DFT results

Task: estimate the optB86b-vdW on r²SCAN geometries result for Sn on Ti's site in TiAl3 [I4/mmm] (rich limits set by the pure elements or spontaneous vacancies, ignoring other compounds) (remark: not checked against measurements).
Answer: solution energy (Ti-rich, Sn from bulk Sn) 3.09 eV and solution energy (Al-rich, Sn from bulk Sn) 1.48 eV

Task: estimate the PBEsol on r²SCAN geometries result for an extra Li atom in amorphous Zr2Al2O7 (charge 0, mean over cells' lowest sites) (remark: not checked against measurements; a learned potential made the glass; charge or spin leaves the guest in some cells).
Answer: solution energy (against bulk Li) -0.78 eV and solution energy (against a free Li atom) -2.46 eV

Task: estimate the DFT (r2SCAN) result for hydrogen trapped by the silicon vacancy in IrSi (iridium silicide) [Pnma, no. 62] (H coordination: 2 Ir, incl. E_f(V_Si) vs. elemental Si, H source: H₂ gas) (remark: not checked against measurements).
Answer: solution energy (without zero-point energy) 2.95 eV and solution energy (with zero-point energy) 3.01 eV

Q: What does PBE0-D3(BJ) on r²SCAN+rVV10 geometries give for one H2O molecule in reduced-density amorphous SiO₂ (lowest-energy site in one cell, centered 2.82 Å from the nearest atom of the pristine glass, shortest contact H–O 2.32 Å) (remark: not checked against measurements; the glass is a bond-switching model)?
A: The solution energy (from the free gas, negative if bound) is -0.39 eV.

Q: What does RPBE on r²SCAN geometries give for Mn(Ru) in Ru-Al compound RuAl [Pm-3m, no. 221] (remark: not checked against measurements)?
A: The solution energy (against bulk Mn and bulk Ru) is 0.24 eV.

Task: estimate the r²SCAN+rVV10 on r²SCAN geometries result for an Ga atom inserted into amorphous AlN (in charge state +1, EF = (E_VBM + E_CBM)/2, averaged over the most favourable site per cell) (remark: not checked against measurements; a learned potential made the glass).
Answer: solution energy (against bulk Ga) 1.07 eV and solution energy (against a free Ga atom) -1.96 eV

Task: estimate the PBEsol on r²SCAN geometries result for Agᵢ in TaSi₂ (tantalum silicide) [P6₂22, no. 180] (remark: not checked against measurements).
Answer: solution energy (against bulk Ag) 5.40 eV

Task: estimate the DFT (r2SCAN) result for Co(B) in NbB₂ (niobium boride) [P6/mmm, no. 191] (remark: not checked against measurements; the ideal crystal is unstable in this method).
Answer: solution energy (against bulk Co and bulk B) 0.19 eV

Task: estimate the PBEsol on r²SCAN geometries result for an La atom inserted into amorphous W₂N (inserted into the largest voids, then relaxed, average over sites) (remark: not checked against measurements; a learned potential made the glass).
Answer: solution energy (against bulk La) -1.79 eV

Q: What does r²SCAN on r²SCAN+rVV10 geometries give for one H2 molecule in HfSiO₄ in non-crystalline form (lowest-energy site in one cell, centered 2.69 Å from the nearest atom of the pristine glass, shortest contact H–O 2.36 Å) (remark: not checked against measurements; a learned potential made the glass)?
A: The solution energy (from the free gas, negative if bound) is 0.02 eV.

Task: estimate the DFT (r2SCAN) result for Ru(Si) in Ti₅Si₃ (titanium silicide) [P6₃/mcm, no. 193] (rich limits from the elemental reference phases or the onset of spontaneous vacancy formation, neglecting secondary compound phases) (remark: not checked against measurements).
Answer: solution energy (Ti-rich, Ru from bulk Ru) -0.37 eV and solution energy (Si-rich, Ru from bulk Ru) 1.80 eV

Task: estimate the DD-PBE0 on r²SCAN geometries result for an La atom inserted into amorphous Si₃N₄ (charge state 0, ground-state site in each structural model, averaged over models) (remark: not checked against measurements; a learned potential made the glass; the guest binds to a flaw of the glass in some cells; charge or spin leaves the guest in some cells).
Answer: solution energy (against a free La atom) -5.05 eV

Task: estimate the PBEsol on r²SCAN geometries result for Co(Nb) in Nb₄N₃ (niobium nitride) [I4/mmm, no. 139] (most stable of the symmetry-inequivalent sites) (remark: not checked against measurements).
Answer: solution energy (against bulk Co and bulk Nb) 2.81 eV

Q: What does DFT (r2SCAN) give for Si(N) in Ti₂AlN (titanium aluminum nitride) [P6₃/mmc, no. 194] (remark: not checked against measurements)?
A: The solution energy (against bulk Si and N2) is 5.97 eV.

Q: What does optB86b-vdW on r²SCAN geometries give for Ni(Ta) in TaN (tantalum nitride) [P-6m2, no. 187] (remark: not checked against measurements)?
A: The solution energy (against bulk Ni and bulk Ta) is 3.42 eV.

Q: What does PBEsol on r²SCAN geometries give for Al on N's site in MoN [Pnma] (rich limits set by the pure elements or spontaneous vacancies, ignoring other compounds) (remark: not checked against measurements; the perfect host can distort, which makes this less sure)?
A: The solution energy (Mo-rich, Al from bulk Al) is 4.89 eV and the solution energy (N-rich, Al from bulk Al) is 5.96 eV.

Task: estimate the HSE06 on r²SCAN geometries result for an extra indium atom in amorphous hydrogenated silicon carbide (a-SiC:H) with H content of 42% (charge state 0, ground-state site in each structural model, averaged over models) (remark: not checked against measurements; the glass is a bond-switching model).
Answer: solution energy (against a free In atom) -0.05 eV

Q: What does r²SCAN on r²SCAN+rVV10 geometries give for one Ne atom in organosilicate glass (SiCOH) with CH2 as a quarter of its bridges (modelled as Si32C16O48H32) (at one cell's lowest site, centred 2.53 Å from the nearest atom of the undisturbed glass, closest contact Ne to H 2.58 Å) (remark: not checked against measurements; the glass is a bond-switching model)?
A: The solution energy (from the free gas, negative if bound) is -0.06 eV.

Task: estimate the rev-vdW-DF2 on r²SCAN+rVV10 geometries result for one triplet O2 molecule in hydrogenated amorphous silicon carbonitride (a-SiCN:H, 21 at.% H, Si₄₆N₃₂C₂₆H₂₈ cell) (lowest-energy site in one cell, centered 2.49 Å from the nearest atom of the pristine glass, shortest contact O–H 2.44 Å) (remark: not checked against measurements; the glass is a bond-switching model; the search can miss sites where the gas takes an electron or reacts; for the intact gas, which may also react with the glass).
Answer: solution energy (from the free gas, negative if bound) -0.27 eV

Task: estimate the RPBE on r²SCAN geometries result for an Ru atom inserted into amorphous W₆₄B₂₀N₁₆ (inserted into the largest voids, then relaxed, average over sites) (remark: not checked against measurements; a learned potential made the glass).
Answer: solution energy (against bulk Ru) 0.67 eV

Task: estimate the DFT (r2SCAN) result for Ag(Ti) in Ti₂N (titanium nitride) [P4₂/mnm, no. 136] (remark: not checked against measurements).
Answer: solution energy (against bulk Ag and bulk Ti) 4.25 eV

Task: estimate the r²SCAN on r²SCAN+rVV10 geometries result for one NH3 molecule in OSG (SiCOH) with two methyl groups per three Si atoms (modeled as Si₂₇C₁₈O₄₅H₅₄) (lowest-energy site in one cell, centered 3.16 Å from the nearest atom of the pristine glass, shortest contact H–O 2.34 Å) (remark: not checked against measurements; the glass is a bond-switching model).
Answer: solution energy (from the free gas, negative if bound) -0.25 eV

Q: What does r²SCAN+rVV10 on r²SCAN geometries give for an extra Tl atom in organosilicate glass (SiCOH) with two methyl groups to three Si (charge +1, Fermi level at mid-gap, mean over cells' lowest sites) (remark: not checked against measurements; the glass is a bond-switching model)?
A: The solution energy (against bulk Tl) is 0.14 eV and the solution energy (against a free Tl atom) is -2.22 eV.

Task: estimate the rev-vdW-DF2 on r²SCAN+rVV10 geometries result for one H2 molecule in phosphosilicate glass with one P to eight Si (modelled as Si32P4O74) (at one cell's lowest site, centred 2.94 Å from the nearest atom of the undisturbed glass, closest contact H to O 2.60 Å) (remark: not checked against measurements; the glass is a bond-switching model).
Answer: solution energy (from the free gas, negative if bound) -0.12 eV